Calculated properties

Task: estimate the r2SCAN result for N on O's site near the interface of amorphous HfO2 on amorphous InGa3Zn2O8 (1.1 Å into the amorphous HfO2 from interface 1, at a site bonded to 3 Hf) (remark: one site in one model; includes a wider rearrangement of the stack; not converged with the cell's size; the same calculation in HSE06 missed its lab check).
Answer: E_t − E_v (+5/+4), a-InGa3Zn2O8 1.26 eV and E_t − E_v (+4/-1), a-InGa3Zn2O8 1.55 eV